Compound  Space group  Case  Functional  Remark  Result
CH₃OH on the methylcyclopentadienyl-modified Ru(0001) slab (initial MeCp surface density 1.9 per nm²)  -  supercell area of 1.59 nm²  rev-vdW-DF2  -  d_min(O–Ru), adsorbate O to surface Ru 2.37 Å; length of the C–H bond in the adsorbed state 1.10 Å; length of the C–O bond in the adsorbed state 1.44 Å; length of the O–H bond in the adsorbed state 0.99 Å
amorphous indium gallium oxide with an atomic In:Ga ratio of 1:5  -  O atom (neighbours Ga at 1.84 Å (which has 5 O), Ga at 1.88 Å (4 O), Ga at 2.05 Å (4 O); 2.45 Å from the defect) at an O vacancy with one H 2.2 Å away (charge -1; as H on metal; the missing O was bonded to 3 Ga; the metals nearest to the vacant site are Ga at 1.5 Å, Ga at 1.6 Å, Ga at 2.2 Å, In at 3.2 Å and Ga at 3.4 Å)  LAK on r2SCAN geometries  such values missed their lab check; a learned potential made the glass; metals trap two of the electrons, and in HSE06 such forms are almost never as stable as charge +1  oxygen-17 quadrupolar coupling C_Q 5.62 MHz; EFG asymmetry parameter η 0.65
Pd2Si  P-62m  Fe2P-type structure, in shear on (01-10) along [0001], other stresses relaxed  r2SCAN meta-GGA  past the first instability in r2SCAN  normal strain ε_n across the shear plane at γ = 10.5% 1.9 %; normal strain ε_n across the shear plane at γ = 14% 3.4 %; normal strain ε_n across the shear plane at γ = 15.8% 4.7 %; normal strain ε_n across the shear plane at γ = 16.7% 5.5 %; normal strain ε_n across the shear plane at γ = 17.5% 6.5 %; normal strain ε_n across the shear plane at γ = 17.9% 6.4 %
hydroxylated HfO₂(001) of the monoclinic phase, with 7.6 bridging OH groups per nm²  -  reaction O-H* + SiH(NMe2)3 → O-SiH(NMe2)2* + HNMe2 (first ligand exchange), cell area 1.06 nm²  r2SCAN+rVV10  this method missed its lab check on barriers; the path ends above the lowest product, and the step's own rise may be far lower  overall barrier E_b (biggest climb from any state to a downstream state, up to and including desorption) 1.35 eV
amorphous indium gallium zinc oxide with an atomic ratio of In:Ga:Zn = 3:1:1  -  O atom (bonded to 2 In and 2 Ga; 3.68 Å from the defect) at interstitial H (charge +1; as a hydroxyl; nearest metals Ga at 2.4 Å, In at 2.6 Å, In at 2.7 Å, Zn at 2.8 Å and In at 3.0 Å)  r2SCAN meta-GGA  such values missed their lab check; a learned potential made the glass  oxygen-17 quadrupolar coupling C_Q 2.82 MHz; EFG asymmetry parameter η 0.29
amorphous La₂O₃ with one added Rh atom  -  q = +2 e, Fermi level in mid-gap, arithmetic mean over the global-minimum sites of the cells  PBEsol on r2SCAN geometries  not checked against measurements; a learned potential made the glass; the glass settled further in some cells  formation energy in the Rh-rich limit (bulk Rh reference) 1.87 eV; solution energy relative to a free rhodium atom -4.81 eV
the product complex of the gas-phase ligand exchange BH(CH3)2 + AlH3 → BH2CH3 + AlH2(CH3)  -  singlet  PBE0-D3(BJ)//ωB97X-D3(BJ)  not checked against measurements  ΔH(298 K) relative to separated reactants -144.3 kJ mol⁻¹
p(2×2)-O/Ir(111) (0.25 ML, fcc hollow)  -  N atom (bonded to 3 C and Al) of intact adsorbed AlH3(NMe3), surface coverage 0.98 nm⁻²  PBEsol ΔSCF on r2SCAN+rVV10 geometries  not checked against measurements; at best metastable, as a reacted form is lower  core-level N 1s binding-energy shift (relative to N bonded to 3 C and Al in gaseous AlH3(NMe3), after adding the adsorbate-free surface's work function) -1.48 eV
SiHCl₃ adsorbate on the clean (110) surface of tantalum  -  coverage 0.81 per nm², reacted: split into SiCl (on Ta), H (on Ta) and 2 × Cl (on Ta), 1 Si-H and 2 Si-Cl bonds opened  rev-vdW-DF2  the same calculation in r2SCAN+rVV10 missed its lab check; other products may be lower  adsorption energy of the reacted state relative to the gas-phase molecule (negative if exothermic) -5.85 eV
Co(CH₂CHCH₂)(CO)₃* → Co(CO)₃* + CH₂CHCH₂* over CoSi(100) terminated by Co and Si, N(CH₃)₂ precoverage 2.6 nm⁻²  -  supercell area of 1.56 nm²  harmonic transition-state theory on r2SCAN+rVV10//rev-vdW-DF2  the same calculation in rev-vdW-DF2 missed its lab check on clean surfaces' barriers; an adsorbed state may be short-lived; the path may rise further; only an estimate, as no saddle converged; the slab's lower magnetic state isn't used; may be too fast, as any rise to the separated fragments isn't counted; further bonds break past the saddle  log10 of the forward rate constant in s⁻¹ at 200 °C 6.8; log10 of the forward rate constant in s⁻¹ at 300 °C 8.0; log10 of the forward rate constant in s⁻¹ at 400 °C 8.8
atomic H adsorbed on Si-terminated CoSi2(111) precovered with 9.0 Cl per nm²  -  1.12 nm² cell  rev-vdW-DF2  this method missed its lab check on clean surfaces; the surface itself rearranges; may include a further rebuilding of the surface  formation energy relative to H₂(g) -0.19 eV; change in adsorbate binding energy from the clean surface (positive = weakened, negative = strengthened) 0.16 eV
ferroelectric lithium metatantalate  -  Sc substitutional on Ta  r2SCAN with HSE06 band edges  less sure for a partly filled d or f shell; the host's gap is unsure  double donor level (+2/+1) above E_v 1.03 eV; double donor level (+2/+1) below E_c 4.41 eV
SiH3 adsorbed on Ru/Si-terminated CsCl-type RuSi(110) precovered with 8.2 CH3 per nm²  -  supercell area of 0.97 nm²  RPBE//rev-vdW-DF2  the same calculation in rev-vdW-DF2 missed its lab check on clean surfaces; the surface itself rearranges; the layer rearranges into a higher form than its reference, and a lower one may exist  E_f (vs. SiH₄(g), H₂(g)) 0.50 eV; change in adsorbate binding energy from the clean surface (positive = weakened, negative = strengthened) 1.31 eV
amorphous Ga2O3  -  O atom (bonded to 3 Ga; 3.82 Å from the defect) at interstitial H (charge +1; as a hydroxyl; nearest metals Ga at 2.4 Å, Ga at 2.5 Å, Ga at 3.0 Å, Ga at 3.1 Å and Ga at 3.2 Å)  r2SCAN meta-GGA  such values missed their lab check; a learned potential made the glass  oxygen-17 quadrupolar coupling C_Q 6.38 MHz; EFG asymmetry parameter η 0.56
the aqueous reaction H2O + Ge(OH)2(GeH3)(OGeH3) → GeH3(OH) + Ge(OH)3(GeH3)  -  undissociated molecules at 1 mol/L in pure water, no explicit solvent  PBE0-D3(BJ)/SMD//B3LYP-D4  checked against only a few measurements  Gibbs free energy of reaction at 25 °C -4.1 kJ mol⁻¹
4H-carborundum  -  F substitutional on C next to a Sc substitutional on Si, lowest formation energy configuration for each q  HSE06 hybrid DFT  a charge isn't stable at this strain; not checked against measurements  (+2/+1) charge transition level above the VBM at -2% biaxial strain in the (001) plane 1.323 eV